We ran RPBE on a pseudomorphic Ni monolayer on Cu(111) (remark: the added element's arrangement is assumed) and found that its workfunction is 4.87 eV.